According to DFT (r2SCAN), YPtSn4 (space group Cmcm) has an Y 4d electron count per atom (filled states) of 2.1, a band center ε_4d − E_F of occupied Y states of -2.62 eV, a Pt 5d electron count per atom (filled states) of 9.0, a band center ε_5d − E_F of occupied Pt states of -4.01 eV, a Sn 5s electron count per atom (filled states) of 1.5 and a band center ε_5s − E_F of occupied Sn states of -7.42 eV. According to r²SCAN+rVV10, C14H10Li2O6 (space group P21/c, monoclinic) has an electron mass parallel to the b-axis of 1.1 m₀, a conduction-band effective mass at 3° from the c axis of 9.5 m₀ and a CB effective mass m_e* at 3° from the a* direction of 30 m₀. According to r²SCAN+rVV10, RbZr2Se6 (space group Immm) has a ΔE_f of -1.37 eV per atom. According to r²SCAN+rVV10, CsK4AuBi2 (space group P63/mmc, hexagonal) has a mean net atomic charge of Cs from Bader analysis of 0.69 e, a mean net atomic charge of K from Bader analysis of 0.72 e, a mean net atomic charge of Au from Bader analysis of -0.83 e and a mean net atomic charge of Bi from Bader analysis of -1.38 e.